Computed values

A neutral vacant Fe site (8-fold site) in hexagonal GdFe5 [P6/mmm] (36 atoms/cell) was studied in HSEsol, where its density of states N(E) averaged over approximately E_F ± 0.4 eV equals 0.451 states/eV per atom, its spin polarisation of the electronic states near the Fermi level equals -50.09 %, its total magnetic moment per cell equals 29.95 Bohr magnetons and its maximum site-projected spin moment equals 7.575 Bohr magnetons.